First-principles data

formula; symmetry; method; energy relative to the composition-weighted average of Sb2Se3 and Bi2Se3 in their Pnma forms [meV atom⁻¹]
Bi7SbSe12; Pm; HSE06+D3(BJ); 0.450